Simulation summary

According to r²SCAN, Ti substituting for Ta in TaNb3C4 (Pmm2) (1 in 4) (remark: doubtful: it includes the strain energy of another functional's geometry) has a substitutional energy of -0.42 eV.
At the SCAN level, the point defect C_{N} in zirconium(III) nitride (ZrN) (P3̄m1) (1 in 18) (remark: doubtful: it includes the strain energy of another functional's geometry) shows a substitutional energy of 1.81 eV.
According to LDA, the point defect Bi_{Pb} in lead(II) titanate (PbTiO₃) (Pm) (1 in 6) (remark: doubtful: it includes the strain energy of another functional's geometry) has a substitutional energy of 1.38 eV.
At the PBE+D3(BJ) level, the point defect P_{Se} in a sheet of SiSSe (1 in 12) (remark: doubtful: it includes the strain energy of another functional's geometry) shows a substitutional energy of 1.56 eV.
At the r2SCAN+rVV10 level, the point defect Ge_{Al} in AgSb₂AlTe₅ (P3m1) (1 in 4) shows a substitutional energy of 0.68 eV.
At the PBEsol level, the point defect In_{Zn} (site 5 of 6) in Zn₆S₅Se (P3m1) (1 in 18) shows a substitutional energy of 1.72 eV.
According to PBE, the point defect Ga_{Ti} in TiSi₂O₆ (C222) (1 in 4) has a substitutional energy of 6.21 eV.
At the rev-vdW-DF2 level, the point defect Cl_{Te} in ordered MoSSe₀.₅Te₀.₅ (P3m1) (1 in 4) (remark: doubtful) shows a substitutional energy of -0.47 eV.